When La<sub>4</sub>ZrTi<sub>3</sub>Si<sub>4</sub> in I-42m, No. 121 is calculated with TPSS (remark: doubtful: it includes the strain energy of another functional's geometry), the energy of mixing ΔE<sub>mix</sub> (reference states: LaZrSi and LaTiSi, both in space group P4/nmm) is 8.172 meV/atom. When La2ZrTiSi2 in P-4m2 is calculated with vdW-DF2 (remark: doubtful: it includes the strain energy of another functional's geometry), the energy of mixing ΔE<sub>mix</sub> (reference states: LaZrSi and LaTiSi, both in space group P4/nmm) is 5.548 meV/atom.